First-principles data

Compound, Symmetry, Method, Result
LaAu, Fm-3m, DFT-PBE, ρ 9.13 g/cm^3; ΔE vs. competing phases 127 meV atom⁻¹; cohesive energy per atom 4.34 eV per atom; density of states at the Fermi level 1.62 per eV per atom
ErAl3, Pm-3m, DFT-r2SCAN, ΔE_f -0.46 eV per atom
PdS6Cl2, P2_1/c, an optimally tuned hybrid (PBE-based), tuned fraction of short-range exact exchange 38.2 %; ⟨r²⟩ − ⟨r⟩² of the Wannier function used for tuning 1.43 Å²
LaPt2Si2, P4/nmm, DFT-r2SCAN, magnetic moment 0.00 μB per atom